| compound | space group | system | method | work function [eV] | observed |
|---|---|---|---|---|---|
| Au | Fm-3m | (111) surface, 7.1 Å film | r2SCAN+D3(BJ) | 5.19 | work function = 5.31 eV (fcc, (111) face) |
| NiPt | C2/m | (100) surface, 4.4 Å film | DFT-PBE | 5.34 | - |